Formula, Space group, System, measured, Theory, Remark, Result
pyrite-type GeN2, -, -, -, AM05, without LO-TO splitting, highest-frequency Γ mode without LO–TO splitting 1006 cm^-1
hexagonal diamond Si, P63/mmc, -, "a = 3.8, c = 6.28 Å (δ, hP4, metastable, decompressed from β-Si); Si (cubic, Fd-3m): density 2.33 g/cm³ (298 K)", r2SCAN, -, cell length a 3.832 Å; c-axis lattice parameter 6.342 Å; crystal density 2.313 g/cc; average nearest-neighbor distance ⟨dNN⟩ 2.353 Å; Si–neighbour distance averaged over the 4 closest atoms 2.357 Å
tetragonal Cd-Pt-Cu compound Cd3Pt4Cu, I4/mmm, -, -, HSE06, -, atomic volume 16.2 Å³/atom
monoclinic gallium aluminum sulfide GaAlS3, Cc, -, -, PBEsol, -, G_VRH 24.20 GPa; E_VRH 58.76 GPa; ν (Hill average) 0.214; longitudinal sound speed in the polycrystalline material 4.702 km/s; shear sound speed (polycrystalline) 2.836 km/s; Debye temperature derived from elastic moduli 336.8 K
β-Ga2Se3, Cc, +4.5% equibiaxial strain in (010), -, PET-OMat-S (machine-learned potential), -, strain energy per atom 21.83 meV atom⁻¹; half-trace of the in-plane stress tensor (compression negative) 2.683 GPa
rhombohedral ordered PbSe0.8Te0.2, R-3m, +1% equibiaxial strain in (0001), -, PBEsol, without LO-TO splitting, highest-frequency Γ mode without LO–TO splitting 142 cm^-1
Zr3S5Te, P3m1, at 6 GPa, -, r²SCAN+D3(BJ), -, atomic volume 21.3 Å³/atom
tetragonal Zr-W-Fe compound ZrWFe2, P4/mmm, -, -, r²SCAN+SOC, -, "near-Fermi-level density of states (DOS, window half-width ≈ 0.2 eV) 0.820 states/eV per atom; maximum local spin moment 1.791 Bohr magnetons; maximum on-site orbital magnetic moment (absolute value) 0.052 Bohr magnetons"
orthorhombic CsH2I, Pmmn, -, -, PBEsol+D3(BJ), -, formation energy from the elements -0.95 eV atom⁻¹
Pb2SnBr6, R-3m, -, -, rVV10, -, softest optical mode frequency at q = 0 (negative if unstable) 17.06 cm^-1
monoclinic CdSbO2F, P21/m, +0.5% equibiaxial strain in (100), -, r²SCAN+D3(BJ), -, softest optical mode frequency at q = 0 (negative if unstable) 19.52 cm^-1
monoclinic lithium lanthanum scandium telluride Li2LaScTe4, P2/m, -, -, AM05, -, formation energy from the elements -1.26 eV atom⁻¹